Simulation summary

Q: What does RPBE on r²SCAN+rVV10 geometries give for Zr on free-standing 1L h-BN with a V_B whose 3 under-coordinated rim atoms are replaced by O (remark: the same calculation in r2SCAN+rVV10 missed its lab check; the highest hop lies on one face, not in the crossing)?
A: The transition-state energy relative to the isolated atom, for passage through the sheet is 0.10 eV and the transition-state energy for passing through the sheet, relative to an adatom on the pristine sheet is 0.57 eV.

Task: estimate the r²SCAN+rVV10 result for a free-standing graphene sheet with one Br atom on it and a V6 pore (one missing hexagon) whose 6 edge atoms are replaced by O (remark: not checked against measurements; roughly relaxed, and needn't be a minimum or a saddle).
Answer: energy relative to the free atom (held at the neck of the widest channel) 0.37 eV

Task: estimate the RPBE on r²SCAN+rVV10 geometries result for Ta adatom on a free-standing 1H-MoSe2 monolayer containing a single top-layer Se vacancy (remark: the same calculation in r2SCAN+rVV10 missed its lab check; the path crosses beside the opening).
Answer: transition-state energy relative to the isolated atom, for passage through the sheet -1.28 eV and transition-state energy for passing through the sheet, relative to an adatom on the pristine sheet 0.43 eV

Task: estimate the HSE06+rVV10 on r²SCAN+rVV10 geometries result for one Ru atom on free-standing graphene with a divacancy whose 4 rim atoms each carry one H (remark: the same calculation in r2SCAN+rVV10 missed its lab check).
Answer: transition-state energy relative to the isolated atom, for passage through the sheet -1.69 eV and transition-state energy for passing through the sheet, relative to an adatom on the pristine sheet -0.33 eV

Q: What does RPBE on r²SCAN+rVV10 geometries give for single Ru atom on freestanding monolayer 1H-MoSe2 with one Mo and its six coordinating Se atoms removed (remark: the same calculation in r2SCAN+rVV10 missed its lab check; includes a lasting relaxation of the sheet; the empty opening is metastable)?
A: The transition-state energy relative to the isolated atom, for passage through the sheet is -5.63 eV and the transition-state energy for passing through the sheet, relative to an adatom on the pristine sheet is -3.72 eV.

Q: What does RPBE on r²SCAN+rVV10 geometries give for one Al atom on a perfect, vacancy-free 1T-HfS2 ML sheet (freestanding) (remark: the same calculation in r2SCAN+rVV10 missed its lab check; may not be converged)?
A: The transition-state energy relative to the isolated atom, for passage through the sheet is 1.41 eV.

Task: estimate the rev-vdW-DF2 on r²SCAN+rVV10 geometries result for a lone Nb atom on a free-standing graphene membrane with a divacancy, 4 of its perimeter carbon atoms being replaced by O (remark: the same calculation in r2SCAN+rVV10 missed its lab check).
Answer: transition-state energy relative to the isolated atom, for passage through the sheet -3.35 eV and transition-state energy for passing through the sheet, relative to an adatom on the pristine sheet -1.88 eV

Q: What does RPBE on r²SCAN+rVV10 geometries give for h-BN monolayer, free-standing, with a 21.8° tilt grain boundary of 5- and 7-membered rings with like-atom N-N bonds, and one Rh atom (remark: the same calculation in r2SCAN+rVV10 missed its lab check; the highest hop lies on one face, not in the crossing)?
A: The transition-state energy relative to the isolated atom, for passage through the sheet is 0.44 eV and the transition-state energy for passing through the sheet, relative to an adatom on the pristine sheet is 1.03 eV.

Q: What does r²SCAN+rVV10 give for Co adatom on freestanding pristine 1H-WSe2 monolayer, biaxially stretched by 6% (remark: this method missed its lab check; may not be converged)?
A: The transition-state energy relative to the isolated atom, for passage through the sheet is -1.94 eV and the transition-state energy of through-layer migration, bulk cobalt as reference is 2.95 eV.

Task: estimate the r²SCAN+rVV10 result for lone Ni adatom on a suspended 1H-MoS2 sheet, one layer thick, strained 6% in biaxial tension, with two nearest S vacancies on opposite surfaces (remark: this method missed its lab check; the saddle is unconfirmed; a lower path may be missing).
Answer: transition-state energy relative to the isolated atom, for passage through the sheet -5.12 eV, transition-state energy of through-layer migration, bulk nickel as reference -0.28 eV and transition-state energy for passing through the sheet, relative to an adatom on the pristine sheet -1.56 eV

Q: What does r²SCAN+rVV10 give for single-atom Sn on a free-standing graphene monolayer with a 4-atom vacancy (central C + 3 first neighbours) (remark: this method missed its lab check; a lower path may be missing)?
A: The transition-state energy relative to the isolated atom, for passage through the sheet is -0.72 eV, the transition-state energy of through-layer migration, bulk tin as reference is 2.67 eV and the transition-state energy for passing through the sheet, relative to an adatom on the pristine sheet is -0.26 eV.

Task: estimate the rev-vdW-DF2 on r²SCAN+rVV10 geometries result for one Y atom on free-standing monolayer h-BN with a single N vacancy (remark: the same calculation in r2SCAN+rVV10 missed its lab check; a lower path may be missing).
Answer: transition-state energy relative to the isolated atom, for passage through the sheet 0.93 eV and transition-state energy for passing through the sheet, relative to an adatom on the pristine sheet 1.50 eV

Task: estimate the r²SCAN+rVV10 result for one Al atom on free-standing monolayer 1H-MoS2 with a vacancy of one Mo and three of its S neighbours (cut from the upper face) (remark: this method missed its lab check; the top is a crossing of two electronic states).
Answer: transition-state energy relative to the isolated atom, for passage through the sheet -4.25 eV, transition-state energy of through-layer migration, bulk aluminum as reference -0.51 eV and transition-state energy for passing through the sheet, relative to an adatom on the pristine sheet -2.67 eV

Q: What does HSE06+rVV10 on r²SCAN+rVV10 geometries give for lone tantalum atom on a free-standing one-layer 1T-TiS2 membrane with two S vacancies, one in each face and as near each other as possible (remark: the same calculation in r2SCAN+rVV10 missed its lab check; includes a lasting relaxation of the sheet; the empty opening is metastable)?
A: The transition-state energy relative to the isolated atom, for passage through the sheet is -5.27 eV and the transition-state energy for passing through the sheet, relative to an adatom on the pristine sheet is 0.86 eV.

Task: estimate the HSE06-D3(BJ) on r²SCAN+rVV10 geometries result for one N atom on free-standing pristine monolayer h-BN (remark: r2SCAN+rVV10 missed the one such barrier measured; bonds of the sheet break open; changing places with one of the sheet's atoms may be far easier; changing places with one of the sheet's atoms is probably far easier; partly strain, at r2SCAN+rVV10's lattice constant).
Answer: energy of the penetration transition state with respect to the isolated atom 2.42 eV and energy relative to ½ N2 (at the transition state for passing through) 7.29 eV

Task: estimate the rev-vdW-DF2 on r²SCAN+rVV10 geometries result for one Cu atom on free-standing monolayer 1T-PtSe2 with two Se vacancies, one in each face and as close as they can be (remark: the same calculation in r2SCAN+rVV10 missed its lab check; may not be converged).
Answer: transition-state energy relative to the isolated atom, for passage through the sheet -2.49 eV and transition-state energy for passing through the sheet, relative to an adatom on the pristine sheet -0.75 eV